DFT results

GaCaGe in P63/mmc, no. 194 / r²SCAN / electron-phonon coupling strength: 0.84 / percentage of the electron-phonon coupling constant λ from the three lowest branches: 66 % / superconducting critical temperature T_c: 3.6 K / anisotropic T_c: 4.4 K / critical temperature T_c estimated with McMillan's equation: 4.0 K / T_c^AD: 4.1 K
ω-Hf / r²SCAN / ρ_a(300 K): 36 μΩ-cm / resistivity ρ_c at T = 300 K: 38 μΩ-cm; vs observed: Hf (hexagonal, P63/mmc): resistivity = 32 μΩ cm (single crystal, in the basal plane, 273 K), resistivity = 32.7 μΩ cm (single crystal, along c, 273 K)
Sn2ZrBa3O9 in P-3m1, no. 164, evaluated at temperature T = 300 K / r²SCAN / intragranular κ_lat along the a axis (grain size 100 nm): 5.2 W/m·K / b-axis lattice thermal conductivity of a single 100 nm grain: 5.2 W/m·K / phonon thermal conductivity in the c direction inside one 100 nm grain: 5.1 W/m·K
AuAsO4 in I-4, no. 82 / r²SCAN (remark: signs depend on the cell's orientation) / piezoelectric modulus e14: 0.05 C/m2 / piezoelectric modulus e15: 0.23 C/m2 / piezoelectric modulus e31: 0.14 C/m2 / piezoelectric modulus e36: 0.24 C/m2
La3ScS6 in Pnnm / r²SCAN / α_e: 1.35 / polaron binding energy E_pol (electron): 49 meV / polaron mass for electrons: 0.68 mₑ / hole Fröhlich coupling constant: 1.50 / polaronic binding energy of a hole: 55 meV / hole polaron effective mass: 0.80 mₑ
ordered In0.2Al0.8Sb in Imm2, no. 44 / r2SCAN+SOC / undoped conductivity σ along lattice vector a divided by scattering time τ at 600 K: 0.00011 ×10¹⁸ per Ω m s / undoped conductivity σ along lattice vector a divided by scattering time τ at 900 K: 0.010 ×10¹⁸ per Ω m s / intrinsic electrical conductivity in the b direction divided by the relaxation time at 600 K: 6.5e-05 ×10¹⁸ per Ω m s / intrinsic electrical conductivity in the b direction divided by the relaxation time at 900 K: 0.0060 ×10¹⁸ per Ω m s / intrinsic c-axis conductivity per unit relaxation time (σ_c/τ) at T = 600 K: 8.6e-05 ×10¹⁸ per Ω m s / intrinsic c-axis conductivity per unit relaxation time (σ_c/τ) at T = 900 K: 0.0078 ×10¹⁸ per Ω m s
SnHgAg2TeS3 in Cm, no. 8, mobile holes (h⁺) / HSE06+SOC / largest ratio of power factor to scattering time at 300 K: 15 ×10¹⁰ W/(m K² s) / largest ratio of power factor to scattering time at 600 K: 32 ×10¹⁰ W/(m K² s) / largest ratio of power factor to scattering time at 900 K: 45 ×10¹⁰ W/(m K² s)
CoNdSi3 in I4mm, no. 107 / r²SCAN / percentage lattice strain Δa/a at 1% volume dilatation: 0.35 / linear strain along c (%) per 1% increase in volume: 0.29